Simulation summary

Calculations on Ir migration by the interstitial mechanism in Ta in P42/mnm with PBEsol on r2SCAN geometries (remark: not checked against measurements) yield a highest saddle-point energy along the Ir diffusion path relative to bulk Ir of 2.60 eV.
Calculations on Hf₀.₅Zr₀.₅O₂ (polar orthorhombic, No. 29) doped with Sr and Ta on 6.25% and 12.5% of the cation sites respectively (zero stress, one Hf₁₃Zr₁₃Ta₄Sr₂O₆₄ special quasirandom structure (SQS)) with DFT (r2SCAN) (remark: not checked against measurements) yield a cell length a of 5.285 angstrom, a lattice constant b of 5.063 angstrom and a c of 5.118 angstrom.
Calculations on the oxygen vacancy with added hydrogen near the interface between SiO₂ and (001) silicon (located in Si, interface 1 at a distance of 0.3 Å) with hybrid DFT (HSE06) (remark: one site in one model; its depth differs with its charge) yield a net spin magnetic moment in charge state 0 of 1 Bohr magnetons, a nearest-neighbour distance of the H atom (H–Si), q = 0 of 1.462 angstrom, an atomic charge of H in the intrinsic atomic orbital basis, charge state 0 of -0.18 e and a largest local magnetic moment by Hirshfeld analysis, on Si, charge state 0 of 0.54 Bohr magnetons.
Calculations on the gas-phase ligand exchange Rh(hfac)(CO)2 + SiH2Cl2 → RhH(CO)2 + SiHCl2OC(CF3)(CHC(CF3)(O)) (hfac: hexafluoroacetylacetonate) with PW6B95-D3(BJ)//ωB97X-D3(BJ) (remark: not checked against measurements) yield a molar reaction enthalpy ΔrH at T = 298 K of 98.4 kJ/mol.
Calculations on the reaction HCOOH* → CHOH* + O* on Mo(110) precovered with 4.5 N(CH3)2 per nm² (1.12 nm² cell) with RPBE//rev-vdW-DF2 (remark: the layer rearranges into a higher form than its reference, and a lower one may exist; the reactant is unbound in this method, so this means little) yield an intrinsic activation energy of the surface step, from the adsorbed reactant of 0.33 eV.
Calculations on an O vacancy with added 2 F near the interface of orthorhombic HfO2(100) on amorphous SiO2 (0.7 Å into the orthorhombic HfO2 from interface 1) with hybrid DFT (HSE06) (remark: one site in one model; a metastable level; this method missed its lab check) yield a defect charge transition energy (-1/-2) above the valence band edge of orthorhombic HfO₂ of 5.39 eV.
Calculations on the aqueous conversion of [Ge(H3SiO4)2(OH)3]⁻ (trigonal bipyramidal, singlet, ligand bound by 2 O, protonated at O ×6) to [Ge(H2SiO4)(H3SiO4)(OH)2]⁻ (tetrahedral, singlet, ligand bound by 2 O, protonated at O ×5) (balanced by liquid water; ligand, in any protonation state: silicate) with PBE0-D3(BJ)/SMD//B3LYP-D4 with no outer waters (remark: not checked against measurements) yield a ΔG° at 25 °C of -0.7 kJ/mol.
With r2SCAN+rVV10, we obtain for undoped tetragonal Hf₀.₅Zr₀.₅O₂ (P42/nmc) with charge-uncompensated vacancies on 3.12% of O sites (in-plane cell vectors of the polar phase's (001) plane scaled by -2% biaxial strain, own orientation of lowest energy, one special quasi-random Hf₁₆Zr₁₆O₆₂ cell) (remark: this method missed its lab check) a mean static dielectric constant at fixed strain of 57.9, a total (electronic + ionic) out-of-plane dielectric constant at fixed strain, with the fourfold axis normal to the film of 17.8, a smallest principal value of εr^S (static) of 17.8, a middle principal static relative permittivity at fixed strain of 68.8 and a largest principal static dielectric constant at fixed strain of 87.2.
With PBEsol + non-self-consistent spin-orbit coupling on rescaled r2SCAN geometries, we obtain for a freestanding 1.16 nm thick membrane with (111) surface orientation, made of tantalum carbide in Fm3̄m, No. 225 (thickness 9 atomic layers, two Ta-terminated surfaces, T = 300 K, I ∥ [12̄1]) (remark: not checked against measurements) a ballistic-limit G/W of 5.82 G₀/nm, a ballistic electrical conductance divided by cross-section area of 0.391 ×10¹⁵ S/m², a specific ballistic conductance (G/A) divided by its bulk value of 0.351 and a fraction of bulk conductivity at the same constant scattering time of 0.143.
Calculations on substitutional Ir solute on the Ti site at the (0001) deformation fault (I2) in titanium in P6₃/mmc, No. 194 with DFT (r2SCAN) (remark: this method missed its lab check; this method probably overstates the magnetism) yield a change in fault energy per 1% of sites, estimated for a dilute random solid solution of -20.1 mJ/m².
With r2SCAN on HSE06 geometries, we obtain for C on O's site next to Fe on Ga's site in beta-Ga2O3 in C2/m (charge +3, spin 2, on the Ga site with 6 O at a mean 2.00 Å and the O site with 3 Ga at a mean 1.87 Å, about Cs symmetry, nucleus: O with 3 Ga at 1.87 to 2.09 Å and 1 Fe at 2.15 Å, 2.15 Å from the atom with the most spin) (remark: in a test radical the isotropic part was over 25% off the all-electron value) an isotropic part of the ¹⁷O hyperfine tensor of -12.5 MHz and an anisotropic part b of the ¹⁷O hyperfine interaction (A∥ = a_iso + 2b) of -3.00 MHz.
Calculations on a Ga atom (with a share of the trapped electrons; neighbours O at 1.85, 1.87 and 1.90 Å; nearest metal In at 2.79 Å; 1.66 Å from the defect) at an O vacancy with one H 3.7 Å away (charge -1; as H on metal; the missing O was bonded to 4 In; the metals nearest to the vacant site are Ga at 1.7 Å, In at 1.7 Å, In at 1.8 Å, In at 3.2 Å and Zn at 3.6 Å) in amorphous In-Ga-Zn oxide (In:Ga:Zn = 4:1:1) with HSE06 on r2SCAN geometries (remark: such values missed their lab check; a learned potential made the glass; it may ionize in a larger cell; metals trap two of the electrons, and in HSE06 such forms are almost never as stable as charge +1; the sign means little, as η is near 1) yield a ⁷¹Ga quadrupolar coupling constant C_Q of 10.1 MHz and a quadrupole asymmetry parameter η of 0.91.
With RPBE, we obtain for an isolated Co adatom on strained Al(111) (in-plane εxx = εyy = −3%) (remark: the same calculation in r2SCAN+rVV10 missed its lab check on metal adatoms; the adatom is metastable, as it's lower once it enters or rearranges the surface; functionals disagree on its spin) an adsorption energy relative to the free atom (negative = bound) of -3.016 eV.
Calculations on a F–F defect pair (F_N–F_N) in gallium nitride (charge +1, spin 1/2, about C1 symmetry, nucleus: Ga with 3 N at 1.97 to 1.99 Å and 1 Ga at 2.51 Å, 3.13 Å from the atom with the most spin) with hybrid DFT (HSE06) (remark: this charge is never the stable one) yield a spin density integrated over the atom's Voronoi cell of 0.050 electrons, a spin-up minus spin-down s occupation in the atom's PAW sphere of 0.004 electrons, a p contribution to the site's PAW-sphere spin magnetisation of 0.011 electrons and an integrated d spin density inside the atomic PAW sphere of 0.016 electrons.
With DFT (r2SCAN), we obtain for an In atom (with a share of the trapped electrons; neighbours O at 2.08, 2.08 and 2.31 Å; nearest metal In at 2.66 Å; 3.72 Å from the defect) at interstitial H (charge -1; as a hydroxyl; nearest metals In at 2.5 Å, In at 2.5 Å, In at 2.8 Å, In at 3.0 Å and In at 3.3 Å) in amorphous oxide of In and Ga in the atomic ratio 3:1 (remark: a learned potential made the glass; it may ionize in a larger cell; metals trap two of the electrons, and in HSE06 such forms are almost never as stable as charge +1; includes a lasting rearrangement of the glass) a change in atomic-sphere s occupancy Δns (same atom, with the defect minus without) of 0.22.
Calculations on a surface Hf atom (bonded to 4 F and 4 O; 2.2 Å below the adsorbate-free surface's top heavy atom) beside intact adsorbed CF3COOH on fluorinated monoclinic HfO2(-111), with 18.3 F per nm² (coverage 0.76 per nm²) with r2SCAN ΔSCF on r2SCAN+rVV10 geometries (remark: its lab check passed, but had no case like this; the surface is metastable, as it has a lower form; its calibration, in a metal, may not carry over; a bond of the surface opens; less sure for a transition metal in a compound) yield a Hf 4f7/2 BE (vs. E_vac of the adsorbate-free surface, one-point calibration to experiment) of 24.77 eV.